First-principles data

C3Ta2Ti in No. 164, neutral C vacancy (V_C) (site 3 of 4), 48-atom cell, from the pure elements by r2SCAN+SOC → formation energy 1.10 eV
C3Si4Sn3 in No. 1, neutral C vacancy (V_C) (site 3 of 3), 30-atom cell, from the pure elements by HSE06 hybrid DFT (remark: doubtful: it includes the strain energy of another functional's geometry) → formation energy -2.30 eV
KNaO4Zn3 in No. 8, neutral O vacancy (V_O) (next to 3 Zn), 27-atom cell, from the pure elements by r2SCAN meta-GGA → formation energy 4.02 eV
La4Pt3Au in Pmm2, neutral Au interstitial, 32-atom cell, from the pure elements by OFR2 (remark: doubtful: it includes the strain energy of another functional's geometry) → formation energy 0.54 eV
Ag2Al7Ca3 in No. 166, neutral Ca vacancy (V_Ca) (16-fold site), 48-atom cell, from the pure elements by r2SCAN+D3(BJ)-ATM+SOC → formation energy 2.63 eV
Ba2Pd4ScSn3 in No. 115, neutral Pd vacancy (V_Pd) (site 3 of 3), 30-atom cell, from the pure elements by DFT (PBEsol) → formation energy 1.88 eV
AlGa3Pt2Sc2 in No. 8, neutral Sc vacancy (V_Sc) (next to 3 Al, 7 Ga and 3 Pt), 32-atom cell, from the pure elements by r2SCAN meta-GGA → formation energy 3.37 eV
InNi6V in No. 123, neutral In vacancy (Vac_In), 32-atom cell, from the pure elements by PET-MAD-S 1.6 (machine-learned potential) → formation energy 2.37 eV
Zr6CoSn2 in P-62m, neutral Zr vacancy (14-fold site), 27-atom cell, from the pure elements by DFT (PBEsol) → formation energy 3.23 eV
MgPb2SnS4 in P-1, neutral Mg interstitial, 32-atom cell, from the pure elements by LAK (remark: doubtful: it includes the strain energy of another functional's geometry) → formation energy 1.50 eV
I6In2RbY in No. 146, neutral In vacancy (V_In) (site 2 of 2), 30-atom cell, from the pure elements by DFT-LDA (remark: doubtful: it includes the strain energy of another functional's geometry) → formation energy 1.11 eV
Mg3ScZn8 in No. 156, neutral Sc-on-Mg antisite (Sc_Mg) (next to 1 Mg, 3 Sc and 12 Zn), 36-atom cell, from the pure elements by r2SCAN meta-GGA → formation energy -0.90 eV
Mg3Ni2Ga in Fd-3m, neutral C interstitial, 24-atom cell, from the pure elements by SevenNet-l3i5 (machine-learned potential) → formation energy 1.89 eV
GaPRu2 in No. 123, neutral Ru vacancy (V_Ru), 32-atom cell, from the pure elements by DFT-LDA (remark: doubtful: it includes the strain energy of another functional's geometry) → formation energy 1.66 eV
Cd2Hg2STe3 in No. 25, neutral Cd vacancy (V_Cd) (next to 2 S and 2 Te), 32-atom cell, from the pure elements by r2SCAN meta-GGA → formation energy 2.81 eV
Mo2S3Se3W in No. 156, neutral Se vacancy (V_Se) (site 2 of 3), 36-atom cell, from the pure elements by rVV10 → formation energy 2.53 eV
Cr2FeGaN in No. 123, neutral Fe-on-Cr antisite (Fe_Cr), 30-atom cell, from the pure elements by r2SCAN meta-GGA (remark: doubtful: the cell may not be fully relaxed) → formation energy 0.26 eV
Si3Ti13 in No. 25, neutral Si vacancy (V_Si) (site 1 of 3), 32-atom cell, Si-rich by DFT (PBEsol) → formation energy 4.23 eV
CdHg5S6 in No. 1, neutral Hg vacancy (V_Hg) (site 3 of 3), 24-atom cell, from the pure elements by r2SCAN+D4 → formation energy 2.74 eV
BaGd2O4 in No. 227, neutral Ba self-interstitial (Ba_i), 28-atom cell, from the pure elements by SevenNet-l3i5 (machine-learned potential) (remark: doubtful: a label or description may not fit the structure that was computed) → formation energy 2.51 eV
SrCuNiF6 in C2, neutral Cu interstitial, 27-atom cell, from the pure elements by DFT (PBEsol) → formation energy 1.43 eV
Li2BaCaP2 in P-3m1, neutral P vacancy, 54-atom cell, from the pure elements by MACE-MPA-0 (machine-learned potential) → formation energy 3.47 eV
Pt2S3Se, neutral S-on-Se antisite (S_Se) in a sheet, 36-atom cell, from the pure elements by optPBE-vdW (remark: doubtful: it includes the strain energy of another functional's geometry) → formation energy -0.23 eV
angelellite (As2Fe4O11) in No. 2, neutral O vacancy (V_O) (site 2 of 6), 34-atom cell, from the pure elements by HSE06 hybrid DFT (remark: not the ground state) → formation energy 2.40 eV
Rh3Zn in I4/mmm, neutral O interstitial, 32-atom cell, Zn-rich by MACE-MPA-0 (machine-learned potential) → formation energy 1.78 eV
HgK2Se4Sn in No. 121, neutral K vacancy (V_K), 32-atom cell, from the pure elements by DFT (PBEsol) → formation energy 3.09 eV
Cu3Ti5 in No. 123, neutral Ti vacancy (V_Ti) (site 3 of 3), 32-atom cell, Cu-rich by MS-B86bl (remark: doubtful: it includes the strain energy of another functional's geometry) → formation energy 2.97 eV
MgS2Zn in No. 33, neutral Zn-on-Mg antisite (Zn_Mg), 32-atom cell, from the pure elements by r2SCAN+D3(BJ) → formation energy 1.41 eV
Al12Ga3Zn in No. 123, neutral Al vacancy (V_Al) (site 1 of 5), 32-atom cell, from the pure elements by r2SCAN+D3(BJ) (remark: doubtful: it includes the strain energy of another functional's geometry) → formation energy 0.48 eV
AsS2Y3 in No. 71, neutral S vacancy (V_S), 30-atom cell, from the pure elements by DFT (PBEsol) → formation energy 4.37 eV
SZr3 in No. 1, neutral S self-interstitial (S_i), 32-atom cell, S-rich by DFT-LDA (remark: doubtful: it includes the strain energy of another functional's geometry) → formation energy -1.91 eV
Al3Ga3InN7 in No. 160, neutral N vacancy (V_N) (site 4 of 7), 42-atom cell, from the pure elements by r2SCAN meta-GGA → formation energy 5.34 eV